* BiCuHf3 [No. 12]: DFT-r2SCAN 6p orbital population per Bi atom (occupied states) 3.6, barycentre of the filled part of the Bi 6p band referenced to the Fermi energy -3.41 eV
* Ir2La6Pt [No. 162]: DFT-r2SCAN mean Bader atomic volume of lanthanum 31.8 Å^3, mean Bader atomic volume of iridium 36.6 Å^3, mean Bader atomic volume of platinum 40.9 Å^3
* Ag3PtY4 [No. 25]: DFT-r2SCAN color coordinate L* 78, CIE a* 6, CIELAB b* 9, metric chroma C*ab 10
* K2AcPuO6 [P21/c]: r²SCAN+U electric field gradient Vzz at K -1.03 ×10²¹ V/m², η of the EFG at K 0.90, unsigned quadrupole coupling constant (QCC) of K 1.51 MHz, max. NQR freq. (K) 0.849 MHz, electric field gradient Vzz at Ac 2.99 ×10²¹ V/m², η of the EFG at Ac 0.56